DFT results

Within transition-state theory on RPBE with r2SCAN+rVV10's prefactor, an adsorbed Ta monomer on compressively strained Pt(111) (1.5%, biaxial) (remark: not checked against measurements; only a scale, as the barrier is under 3 kT) is found to have a surface-diffusion hop rate per path, lowest-barrier direction, 400 °C of 2.3e+11 s⁻¹.